- the reaction CH2NCCH* → CHCNCH* + H* on Ru(10-11): r2SCAN+rVV10//rev-vdW-DF2 (remark: the same calculation in rev-vdW-DF2 missed its lab check) activation barrier from the adsorbed reactant 0.72 eV, energy of the transition state relative to the gas-phase reactant -4.31 eV
- the reaction CHCHC* → CCHC* + H* on Rh(111) precovered with 4.0 CH3C per nm², 1.01 nm² cell: rev-vdW-DF2 (remark: this method missed its lab check on clean surfaces' barriers) activation barrier from the adsorbed reactant 0.68 eV, reverse activation barrier from the separately adsorbed products 0.61 eV, energy of the transition state less that on the clean surface, both relative to the gas 0.15 eV